Simulation summary

Compound; Symmetry; System; Functional; Theoretical band gap [eV]
CdAu2SiS4; #121; -; HISS; 1.70
MgZn3Se2STe; Pm; -; LDA; 1.05
Cu2GeTe3; #44; -2% biaxial strain parallel to (010); HSE06; 0.00
CrNi2Pd; P4/mmm; -; PBEsol; 0.00
Hf6O; #162; with the lattice vectors of Ti6O; r2SCAN; 0.00
In3Sc4N7; #160; uniaxial strain ∥ [0001]: -4.5%, transverse dimensions constant; HSE06; 1.93
Ga2BiLaO6; #44; -; HSE06; 4.25
monoclinic InVO4; C2/m; -; HSE06; 4.67